DFT results

crystal, symmetry, system, functional, result
GaAl4N5, I4/m, at 4 GPa, r²SCAN, lattice parameter a 6.415 angstrom; c 4.054 angstrom; D_calc 4.930 g/cm3; mean nearest-neighbour distance 2.000 angstrom; shortest Ga–X distance (X in the first shell) 2.027 angstrom; longest Ga–X distance (X = first-shell neighbor) 2.072 angstrom
TiNiAg, I4mm, -, r²SCAN, lattice parameter a 3.170 angstrom; c 8.652 angstrom; D_calc 8.191 g/cm3; mean nearest-neighbour distance 2.569 angstrom